Q: What does r²SCAN give for a Zn(Mg) center in MgRh2Si (No. 123) (1 of 8 replaced)?
A: The D(E) averaged from about 0.4 eV below to about 0.4 eV above EF is 0.327 states/eV per atom.

Q: What does HSE06 give for the FeCoSi(10-10) surface (No. 189) (film 10.1 angstroms in thickness) (remark: doubtful: it includes the strain energy of another functional's geometry)?
A: The surface energy is 2.41 J/m².

Task: estimate the AM05 result for a Sb(Ge) center in PtNi3GeSi3 (No. 146) (1 of 4 replaced) (remark: doubtful: it includes the strain energy of another functional's geometry).
Answer: ΔE_sub 0.68 eV

Q: What does PBEsol give for Sc2As (No. 129)?
A: The spectral reflectance at 589 nm is 39.83 %, the real refractive index (589 nm) is 3.062, the extinction coefficient at 589 nm is 1.964, the real refractive index (193 nm) is 1.640 and the extinction coefficient at 193 nm is 2.240.

Q: What does SevenNet-0 (machine-learned potential) give for the (101) surface of ThCr2Si2-type LaCo2P2 (I4/mmm) (3.5 Å film)?
A: The surface energy is 1.14 J/m².

Q: What does PET-OMat-S (machine-learned potential) give for Cu2CoSiO5 (C2/m)?
A: The Hill-averaged shear modulus GH is 37.25 GPa, the Hill Young's modulus EH is 100.2 GPa, the Poisson's ratio νH in the Hill approximation is 0.345, the longitudinal wave speed cL in a polycrystal is 5.846 km/s, the transverse acoustic velocity vT in polycrystalline form is 2.841 km/s and the θD from the mean sound velocity is 418.0 K.

Task: estimate the BEEF-vdW result for δ-AuSn.
Answer: D(E) averaged from about 0.4 eV below to about 0.4 eV above EF 0.332 states/eV per atom

Q: What does PET-OMat-S (machine-learned potential) give for Mg2Pd5PtB (No. 107)?
A: The volume is 14.9 Å^3/atom.

Task: estimate the r2SCAN+SOC result for a V(Se)^{0} center (site 3 of 6) in ordered Zr0.5Ti0.5Se1.5Te0.5 (No. 6) (relative to the pure elements, supercell of 24 atoms) (remark: doubtful: it includes the strain energy of another functional's geometry).
Answer: formation enthalpy 3.39 eV

Q: What does HSE06 give for a Cu(Al)^{0} center in Pt3AgCu2Al2 (No. 47) (cell size N_atoms = 32)?
A: The D(E) averaged from about 0.4 eV below to about 0.4 eV above EF is 0.196 states/eV per atom.

Task: estimate the r²SCAN result for an Ag(Au)^{0} center (next to 2 Ag, 7 Au and 2 Ge) in Au6Ag2Ge (No. 65) (relative to the pure elements, supercell of 27 atoms) (remark: doubtful: the cells may differ in a second way, such as a distortion that only some of them made, so their differences needn't come from the stated change).
Answer: formation enthalpy -0.18 eV

Q: What does r²SCAN give for a Pb(Mg) center in BaCa2Mg2Sn2 (No. 166) (1 of 8 replaced)?
A: The ΔE_sub is 0.35 eV.

Task: estimate the HISS result for the double perovskite Sr2LuNbO6(0 1 0) surface (film 5.8 angstroms in thickness).
Answer: calculated direct band gap 5.002 eV

Task: estimate the LDA result for CaTi2In4 (I4/mmm).
Answer: volume 20.8 Å^3/atom

Q: What does revTPSS give for a B(As)^{0} center (site 3 of 3) in B5PAs3Sb (No. 160) (cell size N_atoms = 40)?
A: The calculated largest Eg near the Fermi energy is 0.405 eV and the calculated energy separation between the highest filled and lowest empty states is 0.000 eV.

Task: estimate the PBEsol result for Hf2CN4 (No. 164).
Answer: θD from the mean sound velocity 290.9 K

Q: What does r2SCAN+D3(BJ)-ATM give for the YGaGe(11-20) surface (No. 156) (film 10.3 angstroms in thickness) (remark: doubtful: the cells may differ in a second way, such as a distortion that only some of them made, so their differences needn't come from the stated change)?
A: The surface energy is 1.08 J/m².

Task: estimate the PBEsol result for La4AsPTe2 (Pmm2).
Answer: B0 67 GPa

Task: estimate the PBEsol result for Mn8CoNi3Al4 (No. 215) (remark: doubtful).
Answer: D(E) averaged from about 0.4 eV below to about 0.4 eV above EF 0.839 states/eV per atom, spin polarization around the Fermi energy -2.18 % and largest single-site spin moment (m_max) 2.599 μB

Task: estimate the r²SCAN result for the (110) surface of Pt5PdCu4 (P4/mmm) (7.7 Å film).
Answer: mean nearest-neighbour distance 2.615 Å, separation of the film's two opposite outermost atomic planes 5.968 Å and shortest interatomic distance 2.584 Å

Q: What does r²SCAN give for a V(As)^{0} center (8-fold site) in Hf2GeAs3 (No. 115) (relative to the pure elements, supercell of 24 atoms)?
A: The formation enthalpy is 1.46 eV.

Q: What does r²SCAN give for La2NiGa6 (No. 225)?
A: The formation energy is -0.61 eV/atom.

Q: What does LDA give for a H(i)^{0} center in ordered Mg0.5Cd0.5S0.5Se0.5 (No. 156) (relative to the pure elements, supercell of 48 atoms) (remark: doubtful: it includes the strain energy of another functional's geometry)?
A: The formation enthalpy is 1.50 eV.

Q: What does PET-OMAD-S (machine-learned potential) give for Ba8Pt3S (No. 166)?
A: The formation energy is -0.73 eV/atom.